First-principles data

Calculations on inverse spinel magnesium orthotitanate (Imma, orthorhombic) with rigid-ion Morse (force field) yield an energy relative to the Fd-3m structure of 48.59 meV/atom.
With hybrid DFT (HSE06), we obtain for Mg2SnO4 (Pbam) (remark: doubtful: it includes the strain energy of another functional's geometry) an energy relative to the Fd-3m structure of 8.92 meV/atom.